First-principles data

| crystal | symmetry | case | theory | remark | formation energy [eV/atom] | experiment |
|---|---|---|---|---|---|---|
| NbSe₂ | P6₃/mmc | 2D sheet, 1 layer | PBE+D3(BJ) | - | -0.73 | - |
| Ta4Cr3WN8 | P-6m2 | - | PET-OMat-S (machine-learned potential) | - | -0.76 | - |
| CdAs2O6 | P-31m | - | GGA-PBE | doubtful: it includes the strain energy of another functional's geometry | -1.05 | - |
| RhPbBi | Ima2 | - | rev-vdW-DF2 | doubtful: it includes the strain energy of another functional's geometry | -0.09 | - |
| chalcopyrite CuInSe₂ | I4̄2d | - | GGA-PBE | - | -0.44 | formation enthalpy -200 kJ/mol |
| TaWGe₂Si₂ | Cm | - | LAK | doubtful: it includes the strain energy of another functional's geometry | -0.05 | - |
| Au₃In | Pmmn | - | LDA | - | -0.17 | - |
| Sn3Se4S2 | P-1 | - | PET-OMat-S (machine-learned potential) | doubtful: it includes the strain energy of another functional's geometry | -0.34 | - |
| CaI₂ | Pnnm | - | SevenNet-0 (machine-learned potential) | - | -1.75 | CaI2 (P-3m1): formation enthalpy -533.5 kJ/mol (single crystal, 298 K) |
| CsMgBr₃ | R3̄m | - | SevenNet-0 (machine-learned potential) | - | -1.76 | - |
| Fe₂PtNi | Pmmm | - | GGA-PBEsol | - | -0.13 | - |
| GeCO₄ | Cc | - | rev-vdW-DF2 | doubtful: it includes the strain energy of another functional's geometry | -1.31 | - |
| Nb₆CN₂ | P312 | - | GGA-PBEsol | - | -0.95 | - |
| CrMo₅Si₂ | P4̄m2 | - | GGA-PBEsol | doubtful: it includes the strain energy of another functional's geometry | -0.33 | - |
| Nb₃Te₄ | P6₃/m | - | LDA | doubtful: it includes the strain energy of another functional's geometry | -0.47 | - |
| HgZnSe₂ | P6₃mc | - | PET-MAD-S 1.6 (machine-learned potential) | - | -0.53 | - |
| CoNi₂B₃ | C2/m | - | GGA-PBE | - | -0.29 | - |
| PbSnO₂ | P4mm | - | rev-vdW-DF2 | - | -1.36 | - |
| BaCl₂ | Pnma | - | GGA-PBE | doubtful: it includes the strain energy of another functional's geometry | -2.54 | formation enthalpy -855 kJ/mol (298 K) |
| Co₂Ag₂Al₃ | Cm | - | GGA-PBE | - | -0.13 | - |
| YSc₂AlN₄ | R3m | - | GGA-PBE | - | -1.57 | - |
| SnSiO4 | P21 | - | BLYP | doubtful: it relaxed to a cell whose proportions differ from the given one's by over 8% | -1.94 | - |
| LaAl₂Ge₂ | P3̄m1 | - | vdW-DF-C09 | - | -0.50 | - |
| InAlSTe | C2 | - | GGA-PBE | - | -0.37 | - |
| TiAu₃ | I4/mmm | - | PET-OMat-S (machine-learned potential) | - | -0.32 | - |
| SbTaO4 | Pc | - | MACE-MPA-0 (machine-learned potential) | - | -2.34 | - |
| Ga₃Al₅Sb₃As₅ | Cm | - | GGA-PBE | - | -0.30 | - |
| SrZnOS | Cmcm | - | optB88-vdW | - | -2.10 | - |
| GeBiSbTe₄ | Pm | - | RPBE | doubtful: it includes the strain energy of another functional's geometry | -0.12 | - |
| In₃Se₂S | Cm | - | PBE+D3 | doubtful: it includes the strain energy of another functional's geometry | -0.55 | - |
| Ge2SSe | P21/m | sheet, 1 layer | LDA | doubtful: it includes the strain energy of another functional's geometry | -0.17 | - |
| YScN2 | C2/m | - | RPBE | doubtful: it includes the strain energy of another functional's geometry | -1.79 | - |